DFT results

Compound & Space group & Case & Functional & Remark & Local spin population from Voronoi analysis [electrons] \\
\hline
polar orthorhombic HfO2 & Pca2_1 & H_i–C_O complex, charge 0, spin 1/2, on the O site with 3 Hf at a mean 2.10 Å, about C1 symmetry, nucleus: Hf with 6 O at 2.05 to 2.27 Å and 1 C at 2.27 Å, 2.27 Å from the atom with the most spin & PBEsol on HSE06 geometries & this charge is never the stable one; the electron may be partly the host's own & 0.034 \\